Computed values

Crystal & Method & Remark & Formation energy ΔE$_{f}$ with respect to gaseous CH$_{4}$ and H$_{2}$ [eV] \\
\hline
CH$_{3}$CC on the (0001) surface of ruthenium & rev-vdW-DF2 & this method missed its lab check & 2.23 \\